Simulation summary

transition-state theory on HSE06-D3(BJ)//r2SCAN+rVV10 gives the reaction OH* + toluidine → C7H8N* + H2O (toluidine = p-toluidine) on OH-terminated amorphous HfO₂ (6.7 OH nm⁻²) (1.19 nm² supercell, gas pressure 10 Pa) (remark: r2SCAN+rVV10 missed its lab check on sticking probabilities; one patch of a glass that a learned potential made) a log10 of the reaction probability per collision (250 °C) of -4.5. transition-state theory on rev-vdW-DF2//r2SCAN+rVV10 predicts that the reaction [C5H7O2]* + Ru(cymene)(chd) → [C5H7O2]Ru(cymene)* + chd (Ru(cymene)(chd) = (1,3-cyclohexadiene)(p-cymene)ruthenium) at a full inhibitor layer of acetylacetone (enol) (bound by Hacac → C5H7O2* + ½ H2; 3.4 per nm²) on bare TiN(100) (1.78 nm² cell, gas at 10 Pa) (remark: not checked against measurements; from a constrained structure, not a true saddle; with estimated vibrations) has a log10 of the reaction probability per collision (250 °C) of -54.8.